Computed values

When the etch step (*O)3Si(CH3) + H2O(g) → (*O)3Si(OH) + CH4(g) (H2O replacing CH3) on amorphous SiO2 with a surface Si-CH3 density of 4.1 nm⁻² (at the Si that starts bonded to O at 1.62, O at 1.64, O at 1.67 and C at 1.85 Å, whose 1.85 Å bond breaks, 1.45 nm² cell) is calculated with rev-vdW-DF2//r²SCAN+rVV10 (remark: not checked against measurements; one patch of a glass that a learned potential made; one site of one small amorphous model), the adsorption energy E_ads before reaction (negative = exothermic) is -0.33 eV. We ran CCSD(T)//PBE0-D3(BJ) on the gas-phase reaction CoCp(CO)(NH3) → CoCp(NH3) + CO (remark: a ground state's spin is unsure; the program warned about an electronic state) and found that its reaction enthalpy for bond cleavage at 298 K is 121.8 kJ mol⁻¹. We ran harmonic transition-state theory on optB88-vdW//rev-vdW-DF2 on the splitting of adsorbed SiIN(CH3)2 into adsorbed SiN(CH3)2 and one iodine adatom on the silicon-terminated (210) face of HfSi (axis lengths b < c < a) (remark: the same calculation in rev-vdW-DF2 missed its lab check on barriers; no saddle was found on the path) and found that its log10 of the forward rate constant in s⁻¹ at 200 °C is 11.5, its log10 of the forward rate constant in s⁻¹ at 300 °C is 11.8, its log10 of the forward rate constant in s⁻¹ at 400 °C is 12.1 and its log10 kb (s⁻¹ per site, unit coverages) at 300 °C is 9.9. We ran HSE06 on r²SCAN+rVV10 geometries on a rutile cell of 8 TiO2 formula units in which 2 In and 1 Mo occupy Ti sites (lowest arrangement found, stress-free, space group Imm2) (remark: not checked against measurements) and found that its calculated band gap is 3.51 eV. When rutile TiO2 with 1 Lu for Ti and 1 F for O in 8 formula units (lowest arrangement found, stress-free, space group Imm2, the ideal rutile cell's axes a ≤ b) is calculated with r²SCAN+rVV10 (remark: not checked against measurements; undoped rutile TiO2 comes out much too soft; includes local shifts around the defects), the mean polar displacement Δ_Ti along a is 0.027 Å, the average b-axis polar displacement of titanium atoms is 0.027 Å, the avg. Ti polar shift ∥ c is 0.000 Å and the ionic contribution to the polarization based on formal charges is 5.5 μC/cm². When the reaction Ru(acac)2(CO)2* → Ru(CH3C(O)CC(CH3)O)(acac)(CO)2* + H* on Ru/Si-terminated CsCl-type RuSi(110) (acac: acetylacetonate) is calculated with RPBE//rev-vdW-DF2, the TS energy vs. gas-phase reactant is 3.27 eV. We ran HSE on a Gd_C center in 4H-SiC (on the 2a site with 4 Si neighbours at a mean 1.89 Å) (remark: the host's gap may be too narrow; not checked against measurements; 4f levels left out) and found that its (4+/3+) transition level above the valence band is 0.52 eV, its (4+/3+) transition level below the conduction band is 2.62 eV, its (3+/2+) triple donor level above the valence band is 1.23 eV, its (3+/2+) triple donor level below the conduction band is 1.91 eV, its (2+/+) double donor level above the valence band is 1.91 eV and its (2+/+) double donor level below the conduction band is 1.23 eV. We ran PBEsol on r²SCAN+rVV10 geometries on a free-standing (011) film of 3 cation layers cut from polar orthorhombic (Pmn21) HfO2 (indexed on a 3.4 × 5.1 × 3.8 Å cell, bare, faces named by its polarization as cut) (remark: not checked against measurements; the film left that phase as it relaxed, and what it became depends on the search) and found that its slab energy in excess of the bulk crystal divided by the total area of both surfaces is 1.006 J/m2, its energy with respect to the bulk monoclinic (P21/c) phase is 569.7 meV per cation and its ΔE_vac (P+ surface minus P− surface) is 0.00 eV.